Within HSE12, the (10-10) surface of TiTaAl (space group P63/mmc) (11.8 Å film) (remark: doubtful: it includes the strain energy of another functional's geometry) is found to have a γ_surf of 2.75 J/m2.

The (110) face of BaScAuTe3 (space group P21/m) (11.5-Å-thick slab) was studied in GGA-PBEsol, where its γ_surf equals 0.43 J/m2.

Within r2SCAN meta-GGA, the (010) face of TiW2NbO8 (space group Imm2) (10.3-Å-thick slab) is found to have a γ_surf of 1.27 J/m2.

Within GGA-PBEsol, the (101) face of Rh5AgIn4 (space group P4/mmm) (12.5-Å-thick slab) is found to have a γ_surf of 2.03 J/m2.

Within TM, the (001) surface of ZrNiSi (space group P4/nmm) (6.3 Å film) (remark: doubtful: it includes the strain energy of another functional's geometry) is found to have a γ_surf of 2.06 J/m2.

The (100) surface of CaPdAlSi2 (space group I-4m2) (8.1 Å film) was studied in r2SCAN meta-GGA, where its γ_surf equals 1.19 J/m2.

The (110) face of ZrNb4Mn5 (space group P4/mmm) (4.3-Å-thick slab) was studied in MACE-MPA-0 (machine-learned potential), where its γ_surf equals 1.92 J/m2.

Within EAM (force field), the (11-20) surface of Ag3Al (space group P-6m2) (5.8 Å film) is found to have a γ_surf of 1.09 J/m2.